Simulation summary

bare Ru(0001) surface, surface Ru atom (bonded to 9 Ru, and to Si of the adsorbate; level with the adsorbate-free surface's top heavy atom) beside reacted SiMeCl3 (split into CH3Cl2Si (on Ru) and Cl (on Ru)), coverage 0.99 per nm² / r2SCAN+rVV10 (remark: other products may be lower) / shortest bond length Ru-Ru: 2.59 Å / longest bond length Ru-Ru: 2.74 Å / bond length Ru-Si (to the adsorbate): 2.30 Å